Calculated properties

Q: What does r2SCAN meta-GGA give for a Zr atom occupying a Hf lattice site in cubic HfFe2 intermetallic in Fd-3m, No. 227 (doped with 25% zirconium)?
A: The density of states N(E) averaged over approximately EF ± 0.4 eV is 0.487 states/eV per atom, the spin polarization around the Fermi energy is 1.03 %, the total spin moment per cell is 14.63 Bohr magnetons and the maximum site-projected spin moment is 2.481 Bohr magnetons.

Task: estimate the DFT (PBE) result for an Al atom occupying a Si lattice site in orthorhombic PtSi in Pnma, No. 62 (doped with 25% aluminum).
Answer: density of states N(E) averaged over approximately EF ± 0.4 eV 0.207 states/eV per atom